{"formula": "BiCrO3", "sg": "R-3c", "xc": "PBE0", "remark": "not the ground state", "computed band-gap energy [eV]": 3.33, "expt.": "BiCrO3 (C2/c): band gap = 2.7 eV (approximate value)"}
{"formula": "AuCuIn2", "sg": "Amm2", "xc": "HSE06 hybrid DFT", "volume per atom [Å³ per atom]": 19.9}
{"formula": "ScHfIrAg", "sg": "F-43m", "xc": "DFT (PBEsol)", "compression modulus [GPa]": 156}
{"formula": "AgCuHgSiTe4", "sg": "I-4", "xc": "DFT (PBEsol)", "polycrystalline shear modulus in the Voigt-Reuss-Hill approximation [GPa]": 18.28, "modulus of elasticity (Hill average) [GPa]": 49.11, "maximum zone-centre vibrational frequency of the computational cell [cm-1]": 340.0, "energy of mixing ΔE_mix (reference states: Cu2HgSiTe4 and Ag2HgSiTe4, both in space group I-42m) [meV per atom]": -0.460, "Poisson's ratio (Hill)": 0.344, "isotropic aggregate VP [km/s]": 3.423}
{"formula": "Sr2LaTaSe6", "sg": "R-3", "case": "on the lattice of Ba2LaTaSe6", "xc": "TPSSh", "computed minimum direct band gap [eV]": 1.342}
{"formula": "tetragonal yttrium niobate", "case": "+1.5% [001] uniaxial strain, lateral dimensions fixed", "xc": "MACE-MPA-0 (machine-learned potential)", "E_strain [meV per atom]": 1.646, "uniaxial stress (+ tensile, − compressive) [GPa]": 2.673}
{"formula": "CaClNSr", "sg": "R-3m", "xc": "HSE06 hybrid DFT", "volume per atom [Å³ per atom]": 21.0}
{"formula": "Mn5Pb", "sg": "Cmmm", "xc": "DFT (PBEsol)", "remark": "without LO-TO splitting", "highest optical phonon frequency at Γ [cm-1]": 296}
{"formula": "In2SeBr4", "sg": "I4/mmm", "xc": "r2SCAN meta-GGA", "maximum zone-centre vibrational frequency of the computational cell [cm-1]": 159.3}
{"formula": "TiCrSn2O8", "sg": "Immm", "xc": "SOGGA", "remark": "doubtful: the cell and its end members may not have kept one structure", "energy of mixing ΔE_mix (reference states: CrSnO4 and TiSnO4, both in space group Cmmm) [meV per atom]": 20.37}
{"formula": "CaPt3Sc2", "sg": "P4/mmm", "xc": "PET-OMat-S (machine-learned potential)", "formation energy [eV/atom]": -1.13}
{"formula": "Al4CuPdY2", "sg": "Amm2", "xc": "N12", "volume per atom [Å³ per atom]": 18.2}
{"formula": "Ag2InTa", "sg": "F-43m", "xc": "rMS-RPBEl", "volume per atom [Å³ per atom]": 18.4}
{"formula": "Ir3Nb", "sg": "P6_3/mmc", "xc": "HSE06 hybrid DFT", "remark": "doubtful", "electronic density of states near the Fermi level (within about 0.2 eV) [states/eV per atom]": 0.268}
{"formula": "AsCa4CsP2", "sg": "P4/mmm", "xc": "DFT (PBEsol)", "formation energy [eV/atom]": -0.90}
{"formula": "Ba2F2Te2Zn", "sg": "P-4m2", "xc": "DFT-LDA", "computed band-gap energy [eV]": 1.42}
{"formula": "Mg4AgPt3Sb4", "sg": "P-43m", "xc": "DFT (PBEsol)", "remark": "doubtful", "electronic density of states near the Fermi level (within about 0.4 eV) [states/eV per atom]": 0.309, "energy of mixing ΔE_mix (reference states: MgPtSb and MgAgSb, both in space group F-43m) [meV per atom]": -12.44}
{"formula": "BiNaSe2", "sg": "R-3m", "xc": "DFT (PBEsol)", "volume per atom [Å³ per atom]": 26.4}
{"formula": "AlGaN2", "sg": "Pmmn", "case": "(100) plane strained biaxially by -2%", "xc": "PBEsol on HSE06 bands+SOC", "orientation-averaged electron mobility at room temperature [cm2/V·s]": 575.9, "electron mobility μn (avg. in strained plane, T = 300 K) [cm2/V·s]": 554.6, "μe at room temperature (⊥ strained plane) [cm2/V·s]": 618.7, "orientation-averaged mobility of holes at room temperature [cm2/V·s]": 76.67, "⟨μh⟩ in the strained plane (300 K) [cm2/V·s]": 105.5, "mobility of holes along the normal to the strained plane at room temperature [cm2/V·s]": 18.91, "expt.": "Al0.5Ga0.5N (alloy, P63mc): electron mobility = 74 cm²/(V s) (film, 4.4e+18 carriers per cm³, n-type, Si-In co-doped); Al0.5Ga0.5N (alloy, wurtzite, P63mc): hole mobility = 2.7 cm²/(V s) (film, 2.2e+17 carriers per cm³, p-type, Mg-doped, on AlN/sapphire template)"}
{"formula": "aluminum diboride", "sg": "P6/mmm", "case": "+1% [0001] uniaxial strain, lateral dimensions fixed", "xc": "HISS", "electronic density of states near the Fermi level (within about 0.2 eV) [states/eV per atom]": 0.105, "E_strain [meV per atom]": 1.198, "uniaxial stress (+ tensile, − compressive) [GPa]": 4.003}
{"formula": "CdPb4Se2Te3", "sg": "R3m", "xc": "GFN1-xTB (tight binding)", "remark": "without LO-TO splitting", "highest optical phonon frequency at Γ [cm-1]": 178}
{"formula": "CuNiP", "sg": "F-43m", "xc": "SOGGA", "volume per atom [Å³ per atom]": 12.2}
{"formula": "Cd2MgTe3", "sg": "Cmc2_1", "case": "uniaxially strained by -2.25% along [001]", "xc": "DFT (PBEsol)", "minimum optical phonon frequency ω_min at the Γ point (imaginary modes negative) [cm-1]": 27.23}
{"formula": "GeSi2Y2", "sg": "Immm", "xc": "HSE12s", "computed band-gap energy [eV]": 0.00}